DFT results

[GGA-PBEsol] AlIn₂P₂As [P3m1]: harmonic mean of the directional hole effective masses = 0.137 m₀, polycrystalline shear modulus in the Voigt-Reuss-Hill approximation = 33.24 GPa, isotropic Young's modulus in the Voigt–Reuss–Hill (VRH) scheme = 85.74 GPa, elastic stiffness coefficient c11 = 118.6 GPa, elastic stiffness coefficient c12 = 45.37 GPa
[r²SCAN] ZrSnO4 [C2], +0.5% biaxial strain in the (001) plane (remark: doubtful): harmonic mean of the directional hole effective masses = 3.537 m₀
[PBEsol+U] Ca2TiSnO6 [P4mm], on the lattice of Pb2TiSnO6 (remark: doubtful): harmonic mean of the directional hole effective masses = 1.605 m₀
[PW91] HgPSe₂S, nanosheet: harmonic mean of the directional hole effective masses = 0.424 m₀
[AM05] CsBe2BO3F2 [R32] (remark: doubtful): harmonic mean of the directional hole effective masses = 2.557 m₀
[AM05] Bi₂Li₅Na [P3m1]: harmonic mean of the directional hole effective masses = 0.178 m₀
[GGA-PBE] rhombohedral aluminium carbide, ε_[1-100] = +1.2%, uniaxial: harmonic mean of the directional hole effective masses = 0.699 m₀, strain-induced change in total energy = 1.397 meV per atom, axial stress under uniaxial loading (tensile positive) = 3.217 GPa
[GGA-PBE] NbTaO₅ [Cmcm], at 4 GPa (remark: doubtful): harmonic mean of the directional hole effective masses = 1.723 m₀
[GGA-PBEsol] Al₂InP₃ [P3m1]: harmonic mean of the directional hole effective masses = 0.298 m₀, polycrystalline shear modulus in the Voigt-Reuss-Hill approximation = 40.34 GPa, isotropic Young's modulus in the Voigt–Reuss–Hill (VRH) scheme = 103.4 GPa, elastic stiffness coefficient c11 = 140.3 GPa, elastic stiffness coefficient c12 = 51.93 GPa
[GGA-PBEsol] InGa₄N₅ [R-3m], biaxial ε_∥ = +0.5%, (0001) plane: harmonic mean of the directional hole effective masses = 0.635 m₀, strain-induced change in total energy = 0.803 meV per atom, mean biaxial stress (tension positive) = 2.554 GPa
[GGA-PBE] In₃Sc₂YN₆ [C2/m], +1.5% biaxial strain parallel to (010), zero out-of-plane strain (remark: doubtful): harmonic mean of the directional hole effective masses = 0.575 m₀
[LDA] Pb₅S₂Se₃ [R-3m] (remark: doubtful: the gap is so narrow that the bands may be inverted): harmonic mean of the directional hole effective masses = 0.086 m₀
[r²SCAN] GaB₄As₅ [Cm]: harmonic mean of the directional hole effective masses = 0.233 m₀
[r²SCAN] MoWO₆ [Cmm2] (remark: doubtful): harmonic mean of the directional hole effective masses = 1.734 m₀
[GGA-PBE] Zr₂PbBaO₆ [P4/mmm] (remark: doubtful): harmonic mean of the directional hole effective masses = 1.553 m₀
[GGA-PBE] Sn₂Ge₂SeTe₃ [Cm], +1.6% [001] uniaxial strain, lateral dimensions fixed (remark: doubtful): harmonic mean of the directional hole effective masses = 0.350 m₀
[PBE+D3(BJ)] SiO₂ (silicon dioxide) [P6₂22] (remark: doubtful): harmonic mean of the directional hole effective masses = 3.002 m₀
[PW91] PbCu₂O₂ [C2/c] (remark: doubtful): harmonic mean of the directional hole effective masses = 1.484 m₀
[PBE+D3(BJ)] LiScH₂F₂ [R3m]: harmonic mean of the directional hole effective masses = 1.895 m₀
[GGA-PBEsol] SnZn₄S₆ [Cc]: harmonic mean of the directional hole effective masses = 0.434 m₀
[GLLB-SC] ferroelectric LN [R3c], biaxial ε_∥ = +1.5%, (11-20) plane (remark: doubtful): harmonic mean of the directional hole effective masses = 2.477 m₀
[r²SCAN] A-lanthanum(III) oxide (remark: doubtful): harmonic mean of the directional hole effective masses = 1.873 m₀
[GGA-PBEsol] Al₂ScBiO₆ [I-42m], at 8 GPa: harmonic mean of the directional hole effective masses = 0.871 m₀
[GGA-PBEsol] AlGa₂LuS₆ [R3], biaxial ε_∥ = +3%, (0001) plane: harmonic mean of the directional hole effective masses = 0.617 m₀, mean biaxial stress (tension positive) = 4.704 GPa
[vdW-DF-cx] GaIn₂AlO₆ [R3]: harmonic mean of the directional hole effective masses = 1.597 m₀
[GGA-PBE] Cd₃STe₂ [Cm] (remark: doubtful: the gap is so narrow that the bands may be inverted): harmonic mean of the directional hole effective masses = 0.131 m₀
[GGA-PBE] ZrSr₂O₄ [Pbam], biaxial ε_∥ = -1%, (010) plane (remark: doubtful): harmonic mean of the directional hole effective masses = 1.429 m₀
[r²SCAN] Na3OCl [Pm-3m]: harmonic mean of the directional hole effective masses = 1.965 m₀
[GGA-PBE] Pb2ZrSnO6 [Amm2], +1% biaxial strain in the (001) plane (remark: doubtful): harmonic mean of the directional hole effective masses = 0.687 m₀
[r²SCAN] SnSi₇C₈ [Cm], applied [001]–[010] shear of +4.5%: harmonic mean of the directional hole effective masses = 0.695 m₀, strain-induced change in total energy = 12.51 meV per atom, shear stress τ = 8.108 GPa
[LDA] In₄CdZnSe₈ [C2]: harmonic mean of the directional hole effective masses = 0.242 m₀
[GGA-PBEsol] AlScYN₃ [Cm], +3% [010] uniaxial strain, lateral dimensions fixed: harmonic mean of the directional hole effective masses = 0.426 m₀, strain-induced change in total energy = 11.18 meV per atom, axial stress under uniaxial loading (tensile positive) = 10.53 GPa